Calculated properties

Q: What does vdW-DF3-opt1 give for a neutral In vacancy in Ba2Pd3In (space group R-3m) (24-atom cell, from the pure elements)?
A: The formation enthalpy is 1.42 eV.

Q: What does HSE06 hybrid DFT give for a neutral Sb monovacancy (next to 2 Ba, 3 Ga and 1 Sn) in BaGaSnSb3 (space group P2_1/m) (supercell size: 24 atoms, reference: pure elements) (remark: doubtful: it includes the strain energy of another functional's geometry)?
A: The formation enthalpy is 1.68 eV.